Calculated properties

When K_Ba at the 180° domain wall parallel to (100) in the tetragonal phase of BaTiO3 (SrTiO3-clamped a and b axes, net charge -1 on the defect, crystal coordinates (0, 0, 0) in the non-polar parent cell, defect density on the wall 1 per 65 Å², wall moving as a whole flat front) is calculated with r2SCAN+rVV10 (remark: not checked against measurements; uncorrected for its images' field, which can attract the wall), the energy barrier for the DW to step through the point defect, easy direction of motion is 0.343 eV, the energy barrier for the domain wall to step through the defect in the harder direction is 0.345 eV, the highest overall energy barrier for domain-wall motion past the defect in the easier direction is 0.345 eV and the overall barrier to wall passage through the defect, higher-barrier direction is 0.345 eV.
When gaseous Zn(Me-amd)2 (name: bis(N,N'-dimethylacetamidinato)zinc) is calculated with ωB97M-V//ωB97X-D3(BJ) (remark: not checked against measurements), the ionisation energy (vertical) is 7.16 eV and the adiabatic IP is 6.94 eV.
We ran DFT-r2SCAN on Ta_i migration in 4H-CSi (path: the lowest for long-range travel within one plane, charge 0) (remark: a rival form or path lies close; the supercell may bias an open shell's anisotropy; not checked against measurements) and found that its minimum eigenvalue of ΔPij = Pij(saddle) − ⟨Pij(ground state)⟩, averaged over orientations, P being the elastic dipole tensor (positive for expansion) is 0.5 eV, its middle eigenvalue of ΔP = P_saddle − ⟨P_ground state⟩, with ⟨ ⟩ the average over orientations (positive for lattice expansion) is 4.1 eV and its max. principal value of the migration dipole tensor, transition state minus orientational average of the ground state (> 0 for expansion) is 11.4 eV.
We ran r2SCAN-D4//ωB97X-D3(BJ) on gaseous MoCl2(PMe3)2 (name: dichlorobis(trimethylphosphine)molybdenum) (remark: the singlet is spin-contaminated, so the true gap may differ much; a ground state's spin is unsure) and found that its electronic energy difference (singlet minus quintet) is 0.21 eV.
When CCHCH2CHCCH2CH2CHO* dissociation to CCHCH2CHCCH2CH2CO* + H* at the (111) surface of iridium is calculated with optB88-vdW//rev-vdW-DF2 (remark: not checked against measurements), the ΔE of reaction with adsorbates at infinite separation is -0.77 eV.
We ran r2SCAN+rVV10 on tetragonal HfO2:Ce (P42/nmc, Ce at 12.5% of cations) (on a (111) polar-phase template at +2% epitaxial strain, in its own energetically favored orientation, one Hf28Ce4O64 quasirandom configuration) (remark: the tetragonal cell is distorted, and is tetragonal only on average) and found that its Z*(Ce), mean is 5.35 e, its Z*(Hf), mean is 5.27 e and its Z*(O), mean is -2.64 e.
When HfCl4 adsorbed on a full inhibitor layer of C6H6 (bound by C6H6 → C6H5* + ½ H2; 2.7 per nm²), less one molecule per cell, on bare W(110) (1.48 nm² cell) is calculated with transition-state theory on r2SCAN+rVV10 (remark: not checked against measurements; with estimated vibrations), the kB T² d ln k_des/dT for molecular desorption at 250 °C is 2.75 eV, the log10 of the prefactor of molecular desorption in s⁻¹ at 250 °C is 18.3, the base-10 logarithm of the rate constant for desorption of the intact molecule in s⁻¹ at 150 °C is -14.5, the base-10 logarithm of the rate constant for desorption of the intact molecule in s⁻¹ at 250 °C is -8.2 and the base-10 logarithm of the rate constant for desorption of the intact molecule in s⁻¹ at 350 °C is -3.9.
We ran DFT-r2SCAN on substitutional F (F_Al) in the off-centre configuration in Al3Ni2 [#164] (Wyckoff position 1a of Al) (remark: not checked against measurements) and found that its ΔEf relative to the most stable F site (Ni-rich limit set by E_f = 0 for a native defect) is 2.62 eV, its ΔEf relative to the most stable F site (Al-rich limit set by E_f = 0 for a native defect) is 4.26 eV and its ΔEf relative to the most stable F site (midpoint chemical potentials) is 3.44 eV.
When Sb-doped orthorhombic Pbcn Hf0.5Zr0.5O2 with 12.5% of cation sites doped and charge-compensating O vacancies on 3.12% of O sites (fully relaxed, single Hf14Zr14Sb4O62 SQS) is calculated with DFT-r2SCAN (remark: not checked against measurements), the smallest pseudocubic lattice constant is 4.981 Å, the intermediate pseudocubic lattice parameter is 5.239 Å and the pseudocubic long-axis length is 5.723 Å.
When single Ca atom on free-standing monolayer 1H-MoS2 with a V_MoS3 vacancy complex (one Mo and three neighbouring S, cut from the upper face) (landing site when arriving from above, periodic 77-atom sheet) is calculated with r2SCAN+rVV10, the highest occupied molecular orbital (HOMO) energy with respect to the vacuum on the atom's side of the sheet is -5.50 eV and the energy of the lowest unoccupied state referenced to the atom-side vacuum level is -4.91 eV.
We ran transition-state theory on HSE06-D3(BJ)//r2SCAN+rVV10 on the reaction CH3* + H* → CH4(g) (recombinative desorption) at two neighbouring top atoms (Ga-CH3 and Ga-H) on otherwise H-capped GaN(0001) (in-plane strain ε = −1.5%) (H on 3 of every 4 surface atoms, 1.02 nm² slab cell) (remark: r2SCAN+rVV10 missed its lab check on barriers) and found that its log10 k (k in s⁻¹) at 700 °C is -0.4, its log10 k (k in s⁻¹) at 900 °C is 1.8 and its log10 k (k in s⁻¹) at 1100 °C is 3.5.
When SiH4/Ni(111) is calculated with optB88-vdW//rev-vdW-DF2 (remark: the same calculation in rev-vdW-DF2 missed its lab check on binding energies; some starts fell apart, so it may be short-lived), the adsorption free energy in the harmonic approximation at 200 °C and 10 Pa is -0.63 eV, the adsorption free energy in the harmonic approximation at 300 °C and 10 Pa is -0.42 eV and the adsorption free energy in the harmonic approximation at 400 °C and 10 Pa is -0.22 eV.
We ran DFT-r2SCAN on HfO2 in the polar orthorhombic Pca2_1 structure with Al replacing 12.5% and Ce replacing 6.25% of the cations, charge-balanced by vacancies on 3.12% of the O sites (stress-free, one SQS (Hf26Al4Ce2O62), homogeneous switching, polar layers become spacers and spacers become polar) (remark: the same calculation in r2SCAN+rVV10 missed its lab check; real films switch at far lower fields) and found that its Ec (intrinsic, max. path slope, forward) is 7.0 MV/cm and its intrinsic coercive field for backward switching, from the steepest slope of the energy path is 3.8 MV/cm.
When the reaction Ti(CH3CH(CH3)O)4* + H* → Ti(CH3CH(CH3)O)3* + CH3CH(CH3)OH* on Si-terminated C49-TiSi2(021) (axes a < c < b) is calculated with rev-vdW-DF2 (remark: this method missed its lab check; the saddle is only one stage's, and another may be higher; a lower path, on which other bonds change too, may exist; DFT didn't follow the whole path), the ΔE‡ from the separately adsorbed reactants is 2.07 eV.
We ran DFT-r2SCAN on an O atom (bonded to 3 In and 1 Ga; 2.09 Å from the defect) at interstitial H (charge -1; as a hydroxyl; nearest metals Zn at 2.5 Å, In at 2.6 Å, In at 2.6 Å, Ga at 2.7 Å and Zn at 2.9 Å) in amorphous In-Ga-Zn-O (In:Ga:Zn = 5:1:6) (remark: such values missed their lab check; a learned potential made the glass; it may ionize in a larger cell; metals trap two of the electrons, and in HSE06 such forms are almost never as stable as charge +1; the sign means little, as η is near 1) and found that its ¹⁷O QCC (C_Q) is 1.78 MHz and its electric-field-gradient (EFG) asymmetry η is 0.95.
We ran rev-vdW-DF2 on Al(CH3O)(CH3)2(a) → Al(CH3)2(a) + CH3O(a) at the Al-terminated Al3Ta(110) surface (remark: this method missed its lab check) and found that its ETS − EIS, with the adsorbed reactant as initial state is 0.75 eV and its ETS relative to the gas-phase reactant is -1.24 eV.
We ran ωB97X-D3(BJ) on gaseous ZrOBr⁺ (singlet, cation of: bromooxozirconium) and found that its d(Zr–O) is 1.681 Å, its d(Zr–Br) is 2.421 Å and its Br–Zr–O angle is 108 degrees.
We ran r2SCAN ΔSCF on HSE06 geometries on a Zn atom (bonded to 3 O at 1.84 to 1.95 Å; 1.8 Å from the defect's centre; 1.6 Å into the amorphous InGaZn4O7 from the interface) at an O vacancy with added 2 H (charge +4; 0.1 Å into the amorphous InGaZn4O7 from the interface) in a stack of amorphous InGaZn4O7 with an amorphous Al2O3 overlayer (remark: atoms' shifts narrowly missed their lab check; one small model of the interface; includes a wider rearrangement of the stack; the passivant doesn't stay bonded at the defect) and found that its Zn 2p core-level shift (CLS) referenced to the same atom in the defect-free cell is 1.86 eV.
We ran DD-r2SCAN on the point defect As_O in α-quartz O2Si [#154] (overall spin moment 1 μB when the defect charge is +2, 0 μB when it is +1, metastable arrangement when it is +2) (remark: the spin is unsure; a lower electronic state was found; a lower state was found; such values missed their lab check) and found that its E_rel (q = +2, from the q = +1 geometry) is 1.68 eV and its E_rel (q = +1, from the q = +2 geometry) is 1.83 eV.
We ran DFT-PBEsol on the point defect Mg_Al in zinc-blende AlP [#216] (q = -1) and found that its separation between the magnesium atom and each of its 4 nearest phosphorus atoms is 2.47 Å and its stretching force constant between magnesium and each of its 4 nearest phosphorus atoms is 5.1 eV/Å².
When the gas-phase electron–Si(SiH3)Cl collision process yielding the Si(SiH3)⁺ fragment ion, a neutral Cl atom and 2 free electrons is calculated with B2GP-PLYP-D3(BJ)//ωB97X-D3(BJ) (remark: not checked against measurements), the thermochemical threshold Eth(0 K) is 11.86 eV.
We ran PBE0-D3(BJ) on r2SCAN+rVV10 geometries on the reaction Ga-O + HF → Ga-F + H-O of one molecule with one Ga-O bond in InGaZnO4 (amorphous) (for cleavage of one 1.89 Å bond chosen for its low final-state energy, with attack on Ga bound to 5 O and the leaving O bridging 2 Ga and 1 Zn at 96° and 149° to the cleaved bond) (remark: a learned potential made the glass; the molecule falls apart with no barrier; the attacked bond doesn't fully break) and found that its theoretical Γ-point band gap of the product supercell is 3.32 eV.
When the CH2FCH2⁺ (rearranged) + H + 2e⁻ channel in the electron ionization of gas-phase C2H5F (parent molecule: fluoroethane) is calculated with ωB97M-V//ωB97X-D3(BJ), the thermochemical threshold Eth(0 K) is 11.94 eV.
When wz-Al0.67Sc0.33N with a cation-site La concentration of 8.33% ((0001) film, equibiaxial strain -1%, one SQS realization, cell contents Al28Sc16La4N48) is calculated with DFT (LDA) (remark: the same calculation in r2SCAN+rVV10 missed its lab check), the thickness-mode electromechanical coupling coefficient kt² is 16.5 %.